formula & symmetry & theory & electron effective mass m* [m₀] \\
\hline
NaBaAgPbSe4 & #82 & TM & 0.28 \\
CsAlTe2 & #15 & r²SCAN & 0.70 \\